Simulation summary

1. triclinic U4Hf5P10 (P-1, no. 2): r²SCAN formation energy -1.33 eV/atom
2. Sc2Ru5RhAl4 (P-3m1): SCAN formation energy -0.83 eV/atom
3. monoclinic Ag2In2Se3S (C2, no. 5): r²SCAN+rVV10 formation energy -0.51 eV/atom
4. orthorhombic KMn2F5 (Cmmm, no. 65): r²SCAN+U formation energy -2.97 eV/atom
5. orthorhombic Sn11SiO24 (Cmmm, no. 65): HSE06 formation energy -1.73 eV/atom
6. tetragonal Ti2TaCN2 (P4/nmm, no. 129): r²SCAN formation energy -1.49 eV/atom
7. Y2Se3 (Fddd): r²SCAN+rVV10 formation energy -2.19 eV/atom
8. rhombohedral CaSnS2 (R-3m, no. 166): r²SCAN+rVV10 formation energy -1.41 eV/atom
9. cubic Hf3Al (Pm-3m, no. 221): r²SCAN formation energy -0.24 eV/atom
10. orthorhombic Sn3O2F2 (Cmc21, no. 36): r²SCAN+rVV10 formation energy -1.85 eV/atom
11. CuAlCl4 (P-42c): r²SCAN+rVV10 formation energy -1.44 eV/atom
12. rhombohedral Ba3W2O9 (R-3c, no. 167): r²SCAN+rVV10 formation energy -2.98 eV/atom
13. orthorhombic Sr5Bi2Sb2 (Cmce, no. 64): r²SCAN+rVV10 formation energy -1.17 eV/atom
14. Cs2SnI6 (Fm-3m): r²SCAN+rVV10 formation energy -1.08 eV/atom
15. trigonal V14Cd3C7 (P-3m1, no. 164): r²SCAN formation energy -0.46 eV/atom
16. orthorhombic Ag5AlSn2 (Pmm2, no. 25): r²SCAN formation energy 0.08 eV/atom